Q: What does DFT (r2SCAN) give for PtAuGe3 [C2/m]?
A: The absorptive part of the interband relative permittivity at 0.5 eV is 76, the absorptive part of the interband relative permittivity at 0.75 eV is 56, the absorptive part of the interband relative permittivity at 1 eV is 49, the absorptive part of the interband relative permittivity at 1.25 eV is 39, the absorptive part of the interband relative permittivity at 1.5 eV is 27 and the absorptive part of the interband relative permittivity at 2 eV is 24.

Task: estimate the DFT (r2SCAN) result for Nb4C3 [R3m].
Answer: absorptive part of the interband relative permittivity at 3 eV 15 and absorptive part of the interband relative permittivity at 5 eV 13

Task: estimate the DFT (r2SCAN) result for WNi4Pd [F-43m].
Answer: absorptive part of the interband relative permittivity at 3 eV 19 and absorptive part of the interband relative permittivity at 5 eV 6.9

Q: What does DFT (r2SCAN) give for Cr2RhPt [I-4m2]?
A: The absorptive part of the interband relative permittivity at 0.5 eV is 108, the absorptive part of the interband relative permittivity at 0.75 eV is 78, the absorptive part of the interband relative permittivity at 1 eV is 59, the absorptive part of the interband relative permittivity at 1.25 eV is 41, the absorptive part of the interband relative permittivity at 1.5 eV is 37 and the absorptive part of the interband relative permittivity at 2 eV is 33.

Q: What does DFT (r2SCAN) give for LiPd2AgH2 [Cmmm]?
A: The absorptive part of the interband relative permittivity at 3 eV is 9.0 and the absorptive part of the interband relative permittivity at 5 eV is 3.7.

Task: estimate the DFT (r2SCAN) result for Sr2Pt4P3 [I-4m2].
Answer: absorptive part of the interband relative permittivity at 3 eV 11 and absorptive part of the interband relative permittivity at 5 eV 6.7

Task: estimate the DFT (r2SCAN) result for ScIrPtSn [F-43m].
Answer: absorptive part of the interband relative permittivity at 3 eV 12 and absorptive part of the interband relative permittivity at 5 eV 14

Task: estimate the DFT (r2SCAN) result for Sc3PdGa2AlGe2 [Amm2].
Answer: absorptive part of the interband relative permittivity at 3 eV 17 and absorptive part of the interband relative permittivity at 5 eV 9.8